| Formula | Space group | Case | Functional | Substitutional energy [eV] |
|---|---|---|---|---|
| CeRuSi3 | I4mm | Os substituting for Ru, 1 in 5 | DFT-PBEsol | 0.38 |